Calculated properties

With a mean-field microkinetic model on rev-vdW-DF2 (worse than guessing on published processes), we obtain for thermal ALD of NiAl on its own Al-terminated (100) surface, Ni(EtCp)2 then Al(C2H5)3 (doses: 10 Pa for 2 s then 100 Pa for 10 s, with 5 s purges) (remark: this model missed its lab check; the model has no sink for the precursor's carbon, so any that stays limits growth; the cycles deposit an excess of the co-reactant's metal, with solid Al4C3 favoured; the co-reactant alone keeps depositing its own metal; not yet steady) a net Al growth per cycle at 300 °C of 420 atoms/nm², a net Ni growth per cycle at 300 °C of 0.016 atoms/nm², a net Al growth per cycle at 400 °C of 980 atoms/nm² and a net Ni growth per cycle at 400 °C of 0.0066 atoms/nm².

With a mean-field microkinetic model on RPBE//rev-vdW-DF2 (worse than guessing on published processes), we obtain for RuAl thermal ALD on Al/Ru-terminated RuAl(110) using RuO4 followed by AlH3(N(CH3)3) (doses: 10 Pa for 2 s then 100 Pa for 10 s, with 5 s purges) (remark: this model missed its lab check; saturation is unsure, as dense layers rebuild the surface; no growth of RuAl, with solid Al2O3 favoured; that may be false, as this functional puts deposition too far uphill; the co-reactant alone keeps depositing its own metal) a net Al growth per cycle at 100 °C of 0.00 atoms/nm², a net Ru growth per cycle at 100 °C of 0.00 atoms/nm², a net Al growth per cycle at 200 °C of 0.044 atoms/nm², a net Ru growth per cycle at 200 °C of 0.00 atoms/nm², a net Al growth per cycle at 300 °C of 0.69 atoms/nm² and a net Ru growth per cycle at 300 °C of 0.00 atoms/nm².

With a mean-field microkinetic model on RPBE//rev-vdW-DF2 (worse than guessing on published processes), we obtain for thermal ALD of CuAl2 on Al-terminated θ-CuAl2(001) from Cu(P(CH3)3)(acac), then AlH(CH3)2 (doses: 10 Pa for 2 s then 100 Pa for 10 s, with 5 s purges, acac: acetylacetonate) (remark: this model missed its lab check; the precursor already loosens a ligand as it lands; the model has no sink for the precursor's carbon, so any that stays limits growth; saturation is unsure, as dense layers rebuild the surface; the cycles deposit an excess of the co-reactant's metal, with solid Al2O3 favoured; the co-reactant alone keeps depositing its own metal; not yet steady) a net Al growth per cycle at 100 °C of 1.4 atoms/nm², a net Al growth per cycle at 200 °C of 140 atoms/nm², a net Cu growth per cycle at 200 °C of 0.00 atoms/nm², a net Al growth per cycle at 300 °C of 720 atoms/nm² and a net Cu growth per cycle at 300 °C of 0.00 atoms/nm².

With a mean-field microkinetic model on r2SCAN+rVV10//rev-vdW-DF2 (worse than guessing on published processes), we obtain for thermal ALD of CuAl on Al/Cu-terminated η2-CuAl(001) (axes b < c < a) from [CuI]3, then Al(CH3)3 (doses: 10 Pa for 2 s then 100 Pa for 10 s, with 5 s purges) (remark: this model missed its lab check; growth may be false or begin too cold, as the functionals may put it too far downhill; growth from the precursor alone may be false; saturation is unsure, as dense layers rebuild the surface; the cycles deposit an excess of the co-reactant's metal, with solid C favoured; the co-reactant alone keeps depositing its own metal; not yet steady) a net Al growth per cycle at 400 °C of 69 atoms/nm² and a net Cu growth per cycle at 400 °C of 0.010 atoms/nm².

Calculations on the Al3Ti thermal ALD recipe (dose 1: Ti(C6H6)2, dose 2: Al(CH3CH(CH2)CH3)3, starting surface: Al-terminated Al3Ti(110)) (doses: 10 Pa for 2 s then 100 Pa for 10 s, with 5 s purges) with a mean-field microkinetic model on optB88-vdW//rev-vdW-DF2 (worse than guessing on published processes) (remark: this model missed its lab check; the model has no sink for the precursor's carbon, so any that stays limits growth; the cycles deposit an excess of the co-reactant's metal, with solid C favoured; the co-reactant alone keeps depositing its own metal; not yet steady) yield a net Al growth per cycle at 200 °C of 49 atoms/nm² and a net Al growth per cycle at 400 °C of 48 atoms/nm².